Computed values

Crystal; Symmetry; System; Method; Remark; Result; measured
orthorhombic ZnGeN2; Pna21; (100) surface, 8.1 Å film; DFT-PBEsol; -; EA 4.49 eV; -
B20 NiSi; P213; (001) surface, 11.3 Å film; DFT-PBE; -; E_vac − E_F 4.71 eV; NiSi (Pnma): work function 4.82 eV
InAl3C3; P-6m2; -; DFT-PBEsol; -; formation enthalpy 0.32 eV/atom; -
Sc₃Al₂N₅; I4/mmm, #139; Ti at the Sc position (Ti_Sc) (site 2 of 2), 6.67% Ti; DFT-PBEsol; -; "unit-cell parameter a 3.062 Å; lattice constant c 21.55 Å; mean distance between the dopant and its 6 nearest neighbours 2.107 Å; relative change in mean atomic volume -1.073 %"; -
Mg₂CdZn₃S₆; P3m1, #156; Cu at the Mg position (Cu_Mg) (site 2 of 2), 1 in 6; PBE+D3; doubtful: the moment doesn't fit the electron count, so bands are partly filled on this k-mesh; "net spin magnetization integrated over the cell 0.555 μ_B; largest local spin magnetic moment μ_spin 0.223 μ_B"; -
CdZnTe₂; Cm, #8; (010) face, 8.8 Å film; DFT-PBE; -; VBM depth below vacuum 5.22 eV; -
AgIn; -; (100)-oriented film, about 7 Å thick (on the ordered crystal's own axes), with Ga for the outermost In; DFT (LDA); -; density of states within about 0.2 eV of the Fermi energy 0.391 states/eV per atom; -
beta-tungsten diphosphide; -; -; SevenNet-l3i5 (machine-learned potential); -; formation enthalpy -0.41 eV/atom; -